RuCoNi2Si8 (space group P2/m) was studied in rSCAN, where its N(E) within ~0.4 eV of EF equals 0.240 states/eV per atom. a CaV2O6(110) slab (space group C2/m) (d_slab = 10.4 Å) was studied in PBEsol, where its calculated band gap equals 2.4 eV. ordered NiGe0.5Si0.5 (space group Pmc2_1) was studied in PBE, where its formation enthalpy equals -0.4 eV/atom. Within LDA, a sheet of MoTe2 (space group P21/m) (1 layer) (remark: doubtful: the average over energy may be far from the value at the Fermi level itself, and can even change the other way) is found to have a N(E) within ~0.2 eV of EF of 0.236 states/eV per atom.